r2SCAN+rVV10 predicts that the 237Np Mössbauer spectrum of Cs2Np2S5 [Cmce] has an isomer shift against NpAl2 (Np) of 1 mm/s.